Mg6SnO8 (space group Fm-3m), Al on Sn's site by r2SCAN with HSE06 band edges (remark: further charges may be stable; The perfect crystal gains by a distortion that a defect or a carrier set off in another calculation, so it is probably unstable at 0 K, and these numbers are for the undistorted form) -> number of unpaired electrons (q = 0) 1, number of unpaired electrons (q = -1) 0.00
(101̄0) ordered CdTe₀.₂Se₀.₈ surface (space group #156), outermost layer Cd₅Se₅, subsurface Cd₅Te₂Se₃, from the bulk band edges by r2SCAN+rVV10 -> ionization potential 5.4 eV